crystal, symmetry, system, theory, remark, result
"TiN(100) with each replaced N exchanged for 3 F, 2.8 per nm², starting from the bare surface", -, "recoil ejection of Ti from the surface, kick along the outward normal to the Ti atom, which has 1 Ti-N and 4 Ti-F bonds to the surface and lies 0.20 Å below the highest atom, 0.71 nm² cell at 0 K", r2SCAN, not checked against measurements; the free atom's calculated spin isn't the real one's, "E_removal (neutral Ti to infinite separation, unrelaxed) 10.69 eV"
reaction CH3OH* → CH3* + OH* on Rh(211) precovered with 1.7 hfac per nm², -, "1.78 nm² cell, hfac: hexafluoroacetylacetonate", optB88-vdW//rev-vdW-DF2, not checked against measurements; the layer has a lower arrangement that the search missed; the search may have missed a lower arrangement of the layer, "reaction energy E_rxn, non-interacting separate adsorbates -0.50 eV"
Ge_3≡Ge• with added OH near the interface of SiO₂ on Ge(001), -, 1.0 Å into the Ge from interface 2, HSE06, "one site in one model; the site was built around H, so may be tight; a lower structure may be missing; its depth differs with its charge; not checked against measurements", "energy of the passivation reaction with O₂ and H₂ molecules as atom reservoirs, Fermi level at the mid-gap of Ge, exothermic < 0 -2.76 eV; E(products) − E(reactants) for passivation by H₂O yielding 1/2 H₂, with εF at germanium midgap -0.14 eV"
otherwise bare Ge(001)-(2×1), -, "reaction Br* + H* → HBr(g) (recombinative desorption) at facing atoms of two dimer rows (Ge-Br and Ge-H), 2.56 nm² cell", r2SCAN+rVV10, -, ΔZPE of reaction (to separated products) -0.06 eV
α-quartz SiO2, P3221, "As on Si's site next to Ga on Si's site, charge -1, spin 1/2, about C1 symmetry, nucleus: O with 2 Si at 1.60 to 1.61 Å, 4.21 Å from the atom with the most spin", r2SCAN on HSE06 geometries, this charge is never the stable one, CQ(¹⁷O) -4.65 MHz; integrated spin magnetization in the atom's Voronoi volume 0.013 electrons
normal near-interface Si-O bond in the o-Hf₀.₅Zr₀.₅O₂(100) on a-SiO₂ system, -, "0.6 Å into the amorphous SiO2 from interface 1, total charge 0, reaction: Si-O + HCl → Si-Cl + H-O", HISS, one path at one site in one model; not checked against measurements, ΔE‡ (forward) 3.12 eV; activation energy of the reverse reaction 2.17 eV; reaction energy (negative = exothermic) 0.95 eV
"GaMe3 adsorbed on chlorinated α-Al2O3(0001), with 5.1 terminal Cl and 5.1 bridging OH per nm²", -, "coverage 0.73 per nm², intact", HSE06-D3//r2SCAN+rVV10, not checked against measurements, adsorption energy (negative if bound) -0.50 eV
AlHCl₂ adsorbed on Al-terminated D023-ZrAl₃(110), -, -, optB88-vdW//rev-vdW-DF2, the same calculation in rev-vdW-DF2 missed its lab check on binding energies, adsorption free energy in the harmonic approximation at 200 °C and 10 Pa -0.81 eV; adsorption free energy in the harmonic approximation at 300 °C and 10 Pa -0.55 eV; adsorption free energy in the harmonic approximation at 400 °C and 10 Pa -0.30 eV
polar Pca2₁ phase of HfO₂ with 12.5 cat.% Gd and compensating vacancies on 3.12% of O sites, -, "(111) film at 0% biaxial strain, one quasi-random Hf28Gd4O62 cell, single domain, axis 1 the long one and 3 along the polarization as counted from fluorite", PBEsol, not checked against measurements, piezoelectric coefficient e33 -0.64 C/m²; piezoelectric coefficient e31 -0.08 C/m²; piezoelectric coefficient e32 -0.95 C/m²; piezoelectric coefficient e15 0.26 C/m²; piezoelectric coefficient e24 0.70 C/m²
gaseous SnMe3Ph, -, name: trimethyl(phenyl)tin, binary-encounter-Bethe (BEB) theory on G0W0 levels//ωB97X-D3(BJ), this method missed its lab check, maximum total electron ionization cross section σ_max 28.4 Å²
gaseous Cu(acac)(CO), -, name: (acetylacetonato)(carbonyl)copper, G0W0@ωB97X-D3(BJ)//ωB97X-D3(BJ), not checked against measurements, "vertical ionization energy from occupied level 13 (counted from the HOMO, degenerate levels as one) 14.2 eV; vertical ionization energy from occupied level 14 (counted from the HOMO, degenerate levels as one) 14.3 eV; vertical ionization energy from occupied level 15 (counted from the HOMO, degenerate levels as one) 14.9 eV; vertical ionization energy from occupied level 16 (counted from the HOMO, degenerate levels as one) 15.9 eV; vertical ionization energy from occupied level 17 (counted from the HOMO, degenerate levels as one) 16.2 eV; vertical ionization energy from occupied level 18 (counted from the HOMO, degenerate levels as one) 16.4 eV"
non-crystalline In–Ga–Zn oxide with [In]:[Ga]:[Zn] = 4:1:1, -, "Ga atom (bonded to 5 O; 3.56 Å from the defect) at interstitial H (charge -1; as a hydroxyl; nearest metals In at 2.6 Å, In at 2.7 Å, In at 2.7 Å, In at 2.7 Å and In at 2.7 Å)", LAK on r2SCAN geometries, "such values missed their lab check; a learned potential made the glass; the structure isn't a minimum in HSE06; it may ionize in a larger cell; metals trap two of the electrons, and in HSE06 such forms are almost never as stable as charge +1", nuclear quadrupole coupling constant C_Q of ⁷¹Ga -12.6 MHz
β-Si₃N₄, -, "Pt_Si center, charge -4, Pt relaxed off the site", HSE06 (partly with r2SCAN force constants) + T-matrix, not checked against measurements; the defect's scattering is probably a little low; a charged defect's resonance can depend on the cell's size; this method makes the pure crystal's conductivity far too high, "lowest resonance frequency in phonon scattering from the phase shifts, including broad resonances 2.3 THz"
a-InZnO (In:Zn = 1:3), -, "15 O atoms (those within 4 Å of the defect) at an O vacancy with one H 3.0 Å away (charge -1; as H on metal; the missing O was bonded to 1 In and 3 Zn; the metals nearest to the vacant site are Zn at 1.4 Å, Zn at 1.5 Å, In at 2.1 Å, Zn at 2.5 Å and Zn at 3.2 Å)", r2SCAN, "not checked against measurements; a learned potential made the glass; it may ionize in a larger cell; metals trap two of the electrons, and in HSE06 such forms are almost never as stable as charge +1; without the cell's charged background, about 0.2 eV higher per unit of positive charge", average initial-state O 1s core-level binding energy shift relative to the same atoms in the defect-free structure -0.17 eV
monoclinic ZrO₂, P2₁/c, "Nb_Zr–Fᵢ complex, charge +1, spin 1/2, about C1 symmetry, nucleus: Nb with 7 O at 1.91 to 2.33 Å, part of the defect, 3.91 Å from the atom with the most spin", r2SCAN on HSE06 geometries, "not checked against measurements; a lower, rearranged state exists", CQ(⁹³Nb) -79.3 MHz
interstitial H near the interface of HfO2/SiO2 on Si(001) (model 2), -, "0.6 Å into the Si from interface 4, the lower (001) face of Si against SiO2, bonded to 1 O at charge +1, bonded to 1 Hf + 1 Si at charge -1, Fermi level at the VBM of Si, against H2 molecules", HSE06, one site in one model; not checked against measurements, "ΔEf, charge state 0 1.53 eV"
Ru_Si at the CoSi₂(111)/β-Si₃N₄(0001) coincidence interface (Si-terminated CoSi₂), -, "substituting on the most open Si site, one solute atom per 0.49 nm², matched at 4:1 surface cells, rotated by 0°, Si3N4 strained by -1.2% and -1.2%", r2SCAN, "not checked against measurements; an idealized interface, with no sites tried inside the Si3N4; depends on the coverage, as the cell is narrow", impurity segregation energy with respect to a substitutional lattice site in bulk CoSi₂ (negative if bound) -0.44 eV
amorphous In-Ga-Zn oxide (In:Ga:Zn = 3:2:1), -, "O atom (bonded to 2 In, 1 Ga and 1 Zn; 3.27 Å from the defect) at an O vacancy holding two H (charge +2; as one H on metal and a hydroxyl; the missing O was bonded to 2 In and 2 Ga; nearest metals Ga at 1.7 Å, In at 2.3 Å, In at 2.4 Å, Ga at 2.6 Å and In at 3.5 Å)", HSE06 on r2SCAN geometries, "such values missed their lab check; a learned potential made the glass; the sign means little, as η is near 1", ¹⁷O quadrupole coupling constant (C_Q) 2.21 MHz
non-crystalline In–Ga–Zn oxide with [In]:[Ga]:[Zn] = 2:1:2, -, "In atom (bonded to 6 O; 2.22 Å from the defect) at an O vacancy holding one H (charge +1; as H on metal; the missing O was bonded to 3 In and 1 Zn; nearest metals In at 1.8 Å, Zn at 2.0 Å, In at 2.2 Å, Ga at 3.5 Å and Zn at 3.7 Å)", r2SCAN, "not checked against measurements; a learned potential made the glass; includes a lasting rearrangement of the glass; without the cell's charged background, about 0.2 eV higher per unit of positive charge; with the core hole its sign may differ", initial-state chemical shift of the In 1s binding energy from its mean in the defect-free film 0.16 eV; initial-state In 1s core-level shift (CLS) from the same atom's binding energy in the pristine structure 0.47 eV
TiC, Fm3̄m, "Ir diffusing by the vacancy mechanism, on Ti's site, paired with a vacancy of Ti", optB86b-vdW on r2SCAN geometries, not checked against measurements, solute–vacancy binding enthalpy at 0 K (positive when the pair is bound) 0.87 eV
bare anatase TiO2(101), -, "surface Ti atom (bonded to 5 O, and to F of the adsorbate; 0.5 Å below the adsorbate-free surface's top heavy atom; one of 2 alike) beside reacted NF3 (split into NO (with O from the slab, with no bond to the surface) and 3 × F (on Ti)), coverage 0.86 per nm²", r2SCAN ΔSCF on r2SCAN+rVV10 geometries, "its lab check passed, but had no case like this; its calibration, in a metal, may not carry over; other products may be lower; less sure for a transition metal in a compound", "EB(Ti 2p3/2) (adsorbate-free surface E_vac = 0, calibrated to one experimental line) 463.67 eV"
"(Mg, Mo):ZrO₂, antipolar orthorhombic Pbca, Mg/(all cations) = 6.25%, Mo/(all cations) = 6.25%", -, "stress-free, one quasi-random Zr28Mg2Mo2O64 cell", HSE06 on r2SCAN+rVV10 geometries, not checked against measurements, energy referenced to the polar Pca21 structure 3.8 meV per formula unit
H-terminated Si(110) (one H per surface Si) after addition of 3.2 HF per nm², -, "recoil ejection of SiF3 from the surface, kick along the outward normal to the group SiF3 as a whole, which has 1 Si-Si bond to the surface and whose Si lies 0.97 Å below the highest atom, 1.25 nm² cell at 0 K, one trajectory after a recoil of 5.712 eV", r2SCAN molecular dynamics, -, potential energy change at 14.8 fs 0.64 eV; potential energy change at 31.3 fs 1.50 eV; potential energy change at 49.3 fs 2.33 eV; potential energy change at 70.3 fs 3.14 eV; potential energy change at 97.3 fs 4.09 eV; potential energy change at 133.3 fs 4.42 eV
reaction AlI* → Al* + I* on Al-terminated Al3Ta(110) precovered with 17.2 Al per nm², -, 1.4 nm² cell, rev-vdW-DF2, this method puts whole depositions too far uphill, "reaction energy E_rxn, non-interacting separate adsorbates 0.09 eV"